When an yttrium atom occupying a hafnium lattice site adjacent to a titanium atom occupying a hafnium lattice site in HZO [Pc] (polar orthorhombic phase, Hf and Zr in alternate (001) planes, charge 0, spin 1/2, about C1 symmetry, nucleus: O with 2 Hf at 2.06 to 2.13 Å and 1 Zr at 2.18 Å, 2.7 Å from the atom with the most spin) is calculated with DFT-HSE06 (remark: a lower, rearranged state exists), the principal ¹⁷O hyperfine value (smallest in size) is -0.03 MHz, the principal ¹⁷O hyperfine value (middle in size) is 0.16 MHz, the principal ¹⁷O hyperfine value (largest in size) is -19.1 MHz and the core-polarization part of the isotropic ¹⁷O hyperfine coupling is 5.31 MHz.

We ran PBEsol on rescaled r2SCAN geometries on Ni2Al3 [P-3m1] (remark: not checked against measurements) and found that its bulk ballistic conductance per area at 300 K (along [1-210]) is 0.596 ×10¹⁵ S/m².

We ran r2SCAN ΔSCF on r2SCAN+rVV10 geometries on a Cu atom (in C5H7CuO2; bonded to 2 O, and to 3 Rh of the surface) of the adsorbed product of the step Cu(acac)2 → Cu(acac)* + acac* on bare (111)-oriented rhodium surface (1.01 nm⁻² coverage) (remark: its lab check passed, but had no case like this; its calibration, in a metal, may not carry over; the product may have lower forms; less sure for a transition metal in a compound) and found that its core-level Cu 2p3/2 binding energy (from the Fermi level, calibrated to one measured line) is 931.55 eV.

We ran DFT-r2SCAN on an O atom (bonded to 1 In, 1 Ga and 1 Zn at 1.84 to 2.05 Å) in amorphous oxide with a metal composition of In:Ga:Zn = 1:2:1 (quenched sample no. 6, free of defects) (remark: such values missed their lab check; a learned potential made the glass) and found that its quadrupole coupling C_Q of ¹⁷O is 5.32 MHz and its field-gradient asymmetry η is 0.55.

We ran DFT-r2SCAN on a Ga atom (bonded to 4 O; 3.65 Å from the defect) at an O vacancy (charge 0; the missing O was bonded to 2 In, 1 Ga and 1 Zn; nearest metals In at 1.7 Å, Ga at 1.8 Å, Zn at 2.2 Å, In at 2.4 Å and In at 3.4 Å) in amorphous In-Ga-Zn oxide (In:Ga:Zn = 3:2:1) (remark: such values missed their lab check; a learned potential made the glass) and found that its quadrupole coupling C_Q of ⁷¹Ga is 9.2 MHz and its field-gradient asymmetry η is 0.62.

When a C atom (in C4H10AlO; bonded to 3 H and Al) of reacted AlMe2(OiPr) (split into C4H10AlClO (with Cl from the slab, with no bond to the surface) and CH3 (on Ge)) on Si<sub>0.5</sub>Ge<sub>0.5</sub>(100)-(2×1):Cl with one Cl per dimer atom (0.82 nm⁻² coverage) is calculated with PBEsol ΔSCF on r2SCAN+rVV10 geometries (remark: not checked against measurements; one random arrangement of the alloy; other products may be lower), the core-level C 1s binding-energy shift (relative to C bonded to 3 H and Al in gaseous AlMe2(OiPr)) is -0.51 eV.

When the 14 O atoms (those within 4 Å of the defect) at an O vacancy holding one H (charge +1; as H on metal; the missing O was bonded to 3 In; nearest metals In at 2.0 Å, In at 2.1 Å, In at 2.3 Å, Zn at 2.8 Å and Ga at 3.3 Å) in amorphous oxide with a metal composition of In:Ga:Zn = 3:1:1 is calculated with DFT-r2SCAN (remark: not checked against measurements; a learned potential made the glass; includes a lasting rearrangement of the glass; without the cell's charged background, about 0.2 eV higher per unit of positive charge), the mean initial-state O 1s binding-energy shift (relative to the same atoms without the defect) is 0.05 eV.

We ran r2SCAN+rVV10 on vacancy-compensated Zr-doped zinc-blende Zn<sub>0.67</sub>Mg<sub>0.33</sub>O (Zr on 4.17% and vacancies on 4.17% of cation sites) (zero pressure, one Zn<sub>28</sub>Mg<sub>16</sub>Zr<sub>2</sub>O<sub>48</sub> SQS) and found that its effective coordination number of O is 3.8 and its mean bond length of O is 1.967 Å.

We ran DD-r2SCAN on an osmium atom occupying an indium lattice site in indium phosphide (lowest-energy configuration for each charge state) and found that its transition level above valence band (+1/0) is 1.07 eV, its pressure coefficient of the transition level's height above the valence band (+1/0) is -10 meV/GPa and its pressure coefficient of the transition level's depth below the conduction band (+1/0) is 98 meV/GPa.

We ran DFT-r2SCAN on an O atom (bonded to 1 Ga and 3 Zn; 3.06 Å from the defect) at interstitial H (charge -1; as a hydroxyl; nearest metals Zn at 2.4 Å, Zn at 2.4 Å, Zn at 2.5 Å, Zn at 2.8 Å and In at 2.9 Å) in amorphous In-Ga-Zn oxide (In:Ga:Zn = 1:1:2) (remark: not checked against measurements; a learned potential made the glass; it may ionize in a larger cell; metals trap two of the electrons, and in HSE06 such forms are almost never as stable as charge +1; includes a lasting rearrangement of the glass; without the cell's charged background, about 0.2 eV higher per unit of positive charge; with the core hole its sign may differ) and found that its initial-state O 1s binding-energy shift (relative to its element's mean in the defect-free film) is 0.17 eV and its initial-state O 1s binding-energy shift (relative to the same atom without the defect) is 0.04 eV.

We ran DFT-HSE06 on a carbon atom occupying an oxygen lattice site in magnesium oxide (spin-polarized, total moment 0 μB at charge state +6 and 1 μB at charge state +5) (remark: it has rearranged away from the named sites; one charge is never the lowest (negative U); an unsure charge correction; such values missed their lab check) and found that its emission width at 0 K (electron capture at charge +6) is 0.73 eV.

When a surface O atom (bonded to H and Ga, and to Mo of the adsorbate; donating an H bond to O; 1.4 Å below the adsorbate-free surface's top heavy atom) beside the adsorbed product of the step O-MoF5* + H2O → O-MoF4(OH)* + HF (earlier: MoF6 binds at O-H and loses F as HF) on a-InGaZnO<sub>4</sub> functionalized with OH at 6.9 groups/nm² (0.86 nm⁻² coverage) is calculated with HSE06 ΔSCF on r2SCAN+rVV10 geometries (remark: its lab check passed, but had no case like this; one small patch, and a learned potential made the glass; the surface is metastable, as it has a lower form; the product may have lower forms), the core-level O 1s binding energy (from the vacuum level of the adsorbate-free surface, calibrated to one measured line) is 536.91 eV and the core-level O 1s binding-energy shift (relative to the substrate's own line) is 2.37 eV.

We ran DFT-PBEsol on the band of the O-H stretch of hydrogen-bonded OH bonded to Hf and Si (one mode per cell) at the reacting site after the step O-HfI3* + H → O-HfI2* + HI (earlier: HfI4 binds at O-H and loses I as HI) on low-cristobalite SiO<sub>2</sub>(101) (single-silanol coverage: 4.9 nm⁻²) (A<sub>cell</sub> = 1.6 nm²) (remark: the product may have lower forms) and found that its mean length of the stretching bonds is 0.998 Å.

We ran transition-state theory on r2SCAN+rVV10 on one HF molecule in amorphous GeO2 (at one cell's bottleneck, in a ring of 9 Ge and 9 O atoms, centred 2.08 Å from the nearest atom of the undisturbed glass, closest contact H to O 2.19 Å) (remark: not checked against measurements; a learned potential made the glass; may hold only below about 10^1 Pa; uncertain by an order of magnitude or more; a real film may be far more permeable) and found that its log10 of the permeability in mol/(m s Pa) (that cell's, dilute gas, 25 °C) is -11.3.

We ran r2SCAN + transition-state theory on H interstitial in 5:1:6 (In:Ga:Zn) amorphous In-Ga-Zn oxide (sample-averaged) (remark: a learned potential made the glass; the activation energy is too high, to judge by measurements) and found that its log10 of the defect's diffusivity in cm²/s (charge +1, at 100 °C) is -15.5.

We ran r2SCAN+rVV10 on a zero-bias MIM junction of FE Hf<sub>0.5</sub>Zr<sub>0.5</sub>O<sub>2</sub>(111) (Pca2_1) with Ru(0001) on both sides (6 cation planes thick, ordered alloy, hcp Ru strained to fit the film, single domain, polarization counted from cubic fluorite, with Ga in place of all the outermost cations and 1/2 O removed for each outermost cation at its top interface, polarized away from the top interface) (remark: not checked against measurements) and found that its out-of-plane polarization in the film's middle as a share of the bulk's is 91 %.